Computed values

VPdPtSi (Pmc2$_1$, no. 26) by PBEsol → net magnetic moment 0.30 μB per atom
Na5MnO4 (Pmn21) by PBE+U → net magnetic moment 0.40 μB per atom
CuGaInO$_4$ (R3m, no. 160), uniaxial strain ∥ [11-20]: +1.5% by r2SCAN+D4 → net magnetic moment 0.14 μB per atom
Sn2VSe6, sheet, +3% biaxial strain in its plane by r²SCAN → net magnetic moment 0.13 μB per atom
OsVAg$_4$O$_6$ (C2, no. 5) by PBE+U → net magnetic moment 0.33 μB per atom
VTiO$_4$ (Pmn2$_1$, no. 31), +4.5% [001]/[100] shear strain by LDA → net magnetic moment 0.17 μB per atom
EuHg2P4 (Fddd) by PBE+U → net magnetic moment 1.03 μB per atom
Re2S3Te (P3m1) by PBE → net magnetic moment 0.07 μB per atom
CoCu (Cmmm), at 20 GPa by LDA → net magnetic moment 0.79 μB per atom
Co9PtNi2 (P4/mmm), +1.5% biaxial strain in the (001) plane by PBEsol → net magnetic moment 1.36 μB per atom
MnMgGe (P4/nmm, no. 129) by LAK → net magnetic moment 1.10 μB per atom
V$_2$RuAuO$_7$ (C2, no. 5) by PBE → net magnetic moment 0.09 μB per atom
V$_3$Ag$_2$La$_2$O$_{10}$ (I4/mmm, no. 139) by PBE+U → net magnetic moment 0.18 μB per atom
Mn2ZrTiO6 (R3), +1.5% uniaxial strain along [1-100] by LDA+U → net magnetic moment 0.00 μB per atom
Co (Cmcm) by PBE → net magnetic moment 1.62 μB per atom [expt.: Co (P63/mmc): saturation moment per atom 1.7 μB (0 K)]
nickel oxide (NiO) (R-3m, no. 166), (0001) plane strained biaxially by +3% by AM05+U → net magnetic moment 0.00 μB per atom
InNiAuMn (F-43m, no. 216) by PBEsol → net magnetic moment 1.00 μB per atom
copper(II) fluoride (CuF$_2$), atomically thin sheet, fixed AgF$_2$ cell by PBEsol (remark: doubtful) → net magnetic moment 0.31 μB per atom
TiVHfO$_6$ (P3m1, no. 156), pressurized to 10 GPa by PBE → net magnetic moment 0.11 μB per atom
Rb2CrTlF6 (Fm-3m) by PBE → net magnetic moment 0.30 μB per atom
AlFeMnAs (P2$_1$, no. 4), uniaxial strain ∥ [100]: +2% by LAK → net magnetic moment 1.13 μB per atom
Co$_3$Pd$_3$Si$_2$Ge (Pm, no. 6), +6.75% [001]/[010] shear strain by PBEsol → net magnetic moment 0.22 μB per atom
β-MnO2 (P42/mnm), -1.2% biaxial strain in the (001) plane by HSE06 → net magnetic moment 0.00 μB per atom
PbFe$_2$SrO$_6$ (P4/mmm, no. 123) by LDA → net magnetic moment 0.65 μB per atom
Sr2Co2O5 (P4/mmm), spins alternating (100) planes by PBEsol → net magnetic moment 0.04 μB per atom
ZnCr$_3$YO$_8$ (P3m1, no. 156) by PBE+U → net magnetic moment 0.54 μB per atom
Ag$_2$Cr$_6$Na$_3$O$_{12}$ (P-1, no. 2) by PBE+U → net magnetic moment 0.74 μB per atom
FeLi$_2$RbO$_3$ (Cmcm, no. 63) by PBE+U → net magnetic moment 0.00 μB per atom
FeMgO$_3$ (R-3, no. 148), uniaxial strain ∥ [0001]: +2% by LDA+U → net magnetic moment 0.80 μB per atom
V$_3$NbO$_8$ (Pmmm, no. 47), +3% [100]/[010] shear strain by PBEsol → net magnetic moment 0.31 μB per atom
nickel bromide (NiBr$_2$) (P-3m1, no. 164), C2/m before relaxation by r²SCAN → net magnetic moment 0.67 μB per atom
RhMnBa$_3$O$_6$ (C2/c, no. 15) by PBE+U → net magnetic moment 0.00 μB per atom